Calculated properties

AcGeF7 (P21/m) by r²SCAN shifted to the HSE06 gap → n (E ∥ b, λ = 589 nm) 1.46, refractive index at 589 nm at 25° to the c axis 1.47, refractive index n at 37° from [100] (λ = 589 nm) 1.47
titanium dioxide(B) by DFT (r2SCAN) → elastic constant C46 -8.1 GPa
La4RuSn (C2/c) by DFT (r2SCAN) → net spin moment 0.10 μB/atom
Hf4AlC2Sb (P-6m2) by DFT (r2SCAN) → interband part of Im ε(ω) at a photon energy of 0.5 eV 54, interband part of Im ε(ω) at a photon energy of 0.75 eV 51, interband part of Im ε(ω) at a photon energy of 1 eV 33, interband part of Im ε(ω) at a photon energy of 1.25 eV 25, interband part of Im ε(ω) at a photon energy of 1.5 eV 23, interband part of Im ε(ω) at a photon energy of 2 eV 15